Compound  Symmetry  Theory  Remark  ΔE_mix vs. Fm-3m SrS and Fm-3m SrTe [meV/atom]
cubic ordered SrTe₀.₇₅S₀.₂₅  No. 221  HSE06  doubtful: it includes the strain energy of another functional's geometry  70.95